Simulation summary

PBE0-D3(BJ)//ωB97X-D3(BJ) predicts that the gas-phase ion-pair formation e⁻ + Al(MeCp)Me → Al(MeCp)⁺ + CH3⁻ + e⁻ (remark: not checked against measurements) has a thermochemical onset at 0 K of 8.54 eV.

ωB97M-V//ωB97X-D3(BJ) predicts that the gas-phase dissociative ionization e⁻ + MoCl3I → MoCl2I⁺ + Cl + 2 e⁻ (remark: not checked against measurements) has a thermochemical onset at 0 K of 12.19 eV.

r²SCAN-D4//ωB97X-D3(BJ) gives the loss of Cl⁻ from SiClBrI₂ on gas-phase electron attachment to leave neutral SiBrI₂ (remark: not checked against measurements) a thermochemical onset at 0 K of 0.64 eV.

PBE0-D3(BJ)//ωB97X-D3(BJ) predicts that Cl⁻ formation from gaseous GeCl₂(PH₃) by electron-induced ion-pair dissociation, leaving GeCl(PH₃)⁺ (remark: not checked against measurements) has a thermochemical onset at 0 K of 7.00 eV.

PBE0-D3(BJ)//ωB97X-D3(BJ) gives the ionizing electron–Ru(C₄H₆)(CO)₂ collision in the gas phase that yields the Ru(C₄H₆)(CO) cation, a neutral CO fragment and 2 free electrons (ligand: butadiene) (remark: not checked against measurements) a thermochemical onset at 0 K of 9.01 eV.

ωB97M-V//ωB97X-D3(BJ) gives the gas-phase dissociative ionization e⁻ + GeMe2(OMe)2 → GeMe(OMe)2 + CH3⁺ + 2 e⁻ (remark: not checked against measurements) a thermochemical onset at 0 K of 13.19 eV.

ωB97M-V//ωB97X-D3(BJ) predicts that the dipolar dissociation (DD) channel e⁻ + YBr₂(NH₂) → [NH₂]⁻ + [YBr₂]⁺ + e⁻ (gas phase) (remark: not checked against measurements) has a thermochemical onset at 0 K of 10.27 eV.

r²SCAN-D4//ωB97X-D3(BJ) predicts that the gas-phase dissociative ionization e⁻ + NbO(OMe) → NbO + OCH3⁺ (rearranged) + 2 e⁻ (remark: not checked against measurements) has a thermochemical onset at 0 K of 11.52 eV.